First-principles data

formula; space group; functional; calculated energy band gap [eV]
Nb1 O4 Rh1; C2/m, No. 12; DFT-HSE06; 2.55
Br6 In1 Na1 Rb2; I4/m, No. 87; DFT-HSE06; 3.51
double perovskite LiBa2ReO6; Fm-3m; DFT-HSE06; 3.25
CsNaZn3O4; Cm; DFT-HSE06; 3.13
C13H9ClN4OS; P-1; DFT-HSE06; 3.50
Br3 Co1 Fr1; P63/mmc, No. 194; DFT-HSE06; 3.83
C2 Cr2 Li3 O14 P2; P1, No. 1; DFT-HSE06; 0.90
Cs2 Sb2 Sn2 Te1; C2/m, No. 12; r2SCAN+rVV10; 0.00